r2SCAN on r2SCAN+rVV10 geometries gives a surface Hf atom (bonded to 4 F and 4 O; 2.2 Å below the adsorbate-free surface's top heavy atom) beside reacted AlHMe2 (split into CH3Al (on F) and CH4 (with no bond to the surface)) on fluorinated (-111) surface of monoclinic HfO2 with 18.3 F atoms per nm² (surface concentration Γ = 0.76 nm⁻²) (remark: the surface is metastable, as it has a lower form; other products may be lower; less sure, as electrons probably drifted into a level that the hole pulls down) a q_Bader(Hf) with the core hole (hole charge included) of 2.91 e.